Calculated properties

- BaCa$_{2}$FeO$_{5}$ (Immm): HSE06 computed E$_{gap}$ 0.00 eV
- ordered Cd$_{0.75}$Hg$_{0.25}$O (Pm-3m): LDA computed E$_{gap}$ 0.00 eV
- Pb$_{2}$Zn$_{5}$S$_{5}$Te$_{2}$ (R3m): HSE06 computed direct band gap 0.915 eV, direction-averaged hole mass m$_{h}$ (harmonic mean) 0.331 m0
- Ti2ZnPb (P4/mmm): r2SCAN density of states within about 0.2 eV of the Fermi energy 0.696 states/eV per atom, ⟨v$_{F}$⟩ 3.933 10⁵ m/s
- Zn4S3Te (R3m): PBE0 (remark: without LO-TO splitting) highest phonon wavenumber at q = 0 (without LO–TO splitting) 336 cm^-1
- TiNbMoCu (F-43m), under biaxial strain of +1% in the (001) plane: r2SCAN (remark: without LO-TO splitting) highest phonon wavenumber at q = 0 (without LO–TO splitting) 237 cm^-1
- ScHf$_{3}$Zr$_{2}$ (P-62m): r2SCAN lowest ω$_{opt}$(Γ) (< 0 if imaginary) 100.0 cm^-1
- Mn$_{8}$B$_{3}$C (P422): HSE06 volume per atom 8.3 Å^3/atom
- PtRhAl2 (I-4m2): r2SCAN density of states within about 0.2 eV of the Fermi energy 0.391 states/eV per atom, ⟨v$_{F}$⟩ 6.038 10⁵ m/s, Drude plasma energy ħω_p averaged over directions 5.551 eV, ħω_p,ab 5.931 eV, ħω_p,c 4.697 eV, directionally averaged resistivity–mean free path product 10.86 10⁻¹⁶ Ω m²
- Ta2NbSi (Ama2): HSE06 (remark: doubtful: it includes the strain energy of another functional's geometry) formation energy per atom -0.37 eV/atom
- Ga$_{3}$Al$_{2}$BAs$_{6}$ (P3m1), under biaxial strain of -0.8% in the (0001) plane: PET-OMAD-S (machine-learned potential) lowest ω$_{opt}$(Γ) (< 0 if imaginary) 38.17 cm^-1
- Mn$_{2}$Ga$_{2}$Ge (P-3m1): TM (remark: doubtful: the cell isn't fully relaxed) formation energy per atom -0.18 eV/atom